{"compound": "Pd3Sn4Sr2", "space_group": "Fmmm", "method": "r²SCAN", "interband ε2 (3 eV)": 8.9, "interband ε2 (5 eV)": 5.5}
{"compound": "CP2V6", "space_group": "C2/m", "method": "r²SCAN", "colour CIELAB (L*)": 80, "colour CIELAB (a*)": 0.00, "colour CIELAB (b*)": 2, "colour CIELAB (C*)": 2}
{"compound": "CuF6U", "space_group": "P-1", "method": "r2SCAN+U", "electrons per atom (filled shells, F 2p)": 5.5, "band centre from the valence band top (filled shells, F 2p) [eV]": -5.27}
{"compound": "Zr5Mn", "space_group": "C2/m", "method": "r²SCAN", "magnetisation [T]": 0.14, "spin polarisation at Fermi level [%]": -14}